DFT results

- Cr-Co-Ni compound CrCoNi3 (Cm): mBEEF total magnetic moment per atom 1.15 Bohr magnetons per atom
- Cd7S5Se2 (R3m): PET-OMAD-S (machine-learned potential) formation enthalpy -0.61 eV atom⁻¹
- Hf3TaC4 (P4/mmm): MS1 formation enthalpy -0.87 eV atom⁻¹
- Al2Se3 (aluminum selenide) (I4_1md): r2SCAN+SOC calculated VBM–CBM gap 3.04 eV; vs experiment: Al2Se3 (defect wurtzite, P63mc): band gap 3.1 eV (300 K)
- ordered In0.25Ga0.75N (R3m): PET-OMat-S (machine-learned potential) minimum optical phonon frequency ω_min at the Γ point (imaginary modes negative) 78.87 cm-1
- Nb-Zn-Al compound NbZn2Al (P4/mmm): HISS+SOC (remark: without LO-TO splitting) ω_max(Γ) 336 cm-1
- Cs2NaP (cesium sodium phosphide) (P6_3/mmc): rSCAN average electron effective mass 0.19 m0
- BaZnOSe (Cmcm): EV93 average electron effective mass 0.25 m0